formula	space group	case	method	remark	theoretical direct band gap [eV]
Rb3CsCl3I	Pm-3m	-2% uniaxial strain along [110]	HSE06@PBE	-	5.375
In2B3N5	R3m	-	rSCAN	doubtful: the gap is so narrow that the bands may be crossed or inverted	0.071
rhombohedral YAlN2	R-3m	-	revPBE	-	2.232
rhombohedral Mg2CdZn2Se5	R3m	-	PBEsol	-	1.024